## free-standing (110) slab of tetragonal (P42/nmc) HfO2 with 6 cation layers, 2 adsorbed HF per face per 26 Å² surface unit cell, indices based on a 3.6 × 3.6 × 5.2 Å unit cell
one-shot HSE06 on r²SCAN+rVV10 orbitals and geometries results
remark: not checked against measurements; it may have no barrier to the lower form; sensitive to the arrangement of H; only metastable; the k-mesh can miss a band edge
EA (bulk band edge, mean of both faces): 1.84 eV

## slab model of the orthorhombic Pbcn ZrO2 (110) surface (free-standing, 4 cation layers), 2 adsorbed H2O per face per 39 Å² surface unit cell, indices based on a 5.0 × 5.6 × 5.2 Å unit cell
r²SCAN+rVV10 results
remark: not checked against measurements; the Pbcn crystal isn't quite a minimum; it may have no barrier to the lower form; sensitive to the arrangement of H; only metastable; the k-mesh can miss a band edge
EA (bulk band edge, mean of both faces): 1.85 eV

## a free-standing (100) film of 6 cation layers cut from cubic (fluorite, Fm-3m) CeO2, with 1 H2O taken up on each face per 29 Å² cell
one-shot HSE06 on r²SCAN+rVV10 orbitals and geometries results
remark: not checked against measurements; sensitive to the arrangement of H; one-shot gaps come out too wide in this compound; the k-mesh can miss a band edge
EA (bulk band edge, mean of both faces): 2.79 eV

## unsupported 8-cation-layer Hf0.5Zr0.5O2 (010) slab cleaved from the antipolar Pbca phase, clean slab, Hf and Zr on alternating planes, indexed to a 10.0 × 5.2 × 5.1 Å bulk cell
r²SCAN+rVV10 results
remark: not checked against measurements; the k-mesh can miss a band edge
electron affinity (EA) from the bulk conduction band minimum, higher-vacuum-level face: 4.67 eV
E_vac − E_CBM(bulk) at the face with the lower vacuum level: 3.70 eV

## a free-standing (101) film of 6 cation layers cut from rutile (P42/mnm) SnO2, bare
one-shot HSE06 on r²SCAN+rVV10 orbitals and geometries results
remark: not checked against measurements; a one-shot gap may be too wide; the k-mesh can miss a band edge
EA (bulk band edge, mean of both faces): 5.80 eV

## a free-standing (100) film of 5 cation layers cut from brookite (Pbca) TiO2, indexed on a 9.2 × 5.4 × 5.1 Å cell, bare
one-shot HSE06 on r²SCAN+rVV10 orbitals and geometries results
remark: not checked against measurements; one-shot gaps come out too wide in this compound; the k-mesh can miss a band edge
EA (higher-vacuum-level surface): 4.68 eV
EA (lower-vacuum-level face): 4.52 eV
calculated electronic band gap (counting any surface states): 4.23 eV

## free-standing (0001) film of 4 cation layers cut from layered hexagonal (P63/mmc) AlN, indexing cell: 3.3 × 3.3 × 4.1 Å, adsorbates: none
HSE06 on r²SCAN+rVV10 geometries results
remark: not checked against measurements; the k-mesh can miss a band edge
EA (bulk band edge, mean of both faces): 0.65 eV

## free-standing Al2O3(100) (θ parent phase, C2/m, thickness of 8 cation layers), indexing cell: 11.8 × 2.9 × 5.6 Å, adsorbates: none
one-shot HSE06 on r²SCAN+rVV10 orbitals and geometries results
remark: not checked against measurements; the k-mesh can miss a band edge
EA (bulk band edge, mean of both faces): 1.31 eV

## free-standing rs-GaN(100) (bulk space group Fm-3m, thickness of 6 cation layers), unpassivated
HSE06 on r²SCAN+rVV10 geometries results
remark: not checked against measurements; the k-mesh can miss a band edge
EA (bulk band edge, mean of both faces): 3.29 eV